First-principles data

At the PET-OMat-S+D3(BJ) (machine-learned potential) level, Zn3Cd2S2Te3 (R3m, #160) (+1.6% equibiaxial strain in (0001)) shows a lowest q = 0 optical phonon frequency ν_opt (minus sign if imaginary) of 25.40 1/cm.
According to GFN1-xTB (tight binding), Al6NP2As3 (P3m1, #156) has an atomic volume of 20 Å^3/atom.
In experiments on unstrained ZrC (Fm-3m), the zone-centre TO phonon is 13 THz (zone-centre optical mode, TO and LO not distinguished). According to HSE, rock salt zirconium monocarbide (Fm-3m, #225) (+2% strain along [111], no Poisson relaxation) (remark: without LO-TO splitting) has a highest phonon wavenumber at q = 0 (without LO–TO splitting) of 406 1/cm.
At the r²SCAN level, Zn2Cd2MgTe5 (Imm2, #44) shows an average electron effective mass of 0.12 m_e.
At the GGA-PBEsol level, Ba5Sb2P2 (Cc) shows an atomic volume of 35 Å^3/atom.
At the HSE level, HgPbSrO2ICl (Cm, #8) shows a calculated band gap Eg of 3.5 eV.
At the r²SCAN level, GaCoGe (F-43m, #216) shows an atomic volume of 15 Å^3/atom.
At the Tersoff (force field) level, BeO (Pm-3n) (at 5 GPa) shows a lowest q = 0 optical phonon frequency ν_opt (minus sign if imaginary) of 178.4 1/cm.